HSE06 on r²SCAN geometries gives an O atom (bonded to 1 In and 3 Ga; 2.75 Å from the defect) at an O vacancy (charge +2; the missing O was bonded to 1 In and 2 Ga; nearest metals In at 2.4 Å, Ga at 2.5 Å, Ga at 2.6 Å, Ga at 2.8 Å and Ga at 3.2 Å) in a-In-Ga-O (cation ratio In:Ga = 1:2) (remark: such values missed their lab check; a learned potential made the glass; includes a lasting rearrangement of the glass) a C_Q(¹⁷O) of 3.86 MHz. LAK on r²SCAN geometries predicts that an O atom (bonded to 1 Ga and 3 Zn; to 1 Ga and 2 Zn without the defect; 3.34 Å from the defect) at an O vacancy (charge 0; the missing O was bonded to 1 Ga and 3 Zn; nearest metals Zn at 1.7 Å, Zn at 1.8 Å, Zn at 1.9 Å, Ga at 3.0 Å and Zn at 3.2 Å) in a-Ga-Zn-O (cation ratio Ga:Zn = 1:2) (remark: such values missed their lab check; a learned potential made the glass; includes a lasting rearrangement of the glass) has a C_Q(¹⁷O) of -3.10 MHz.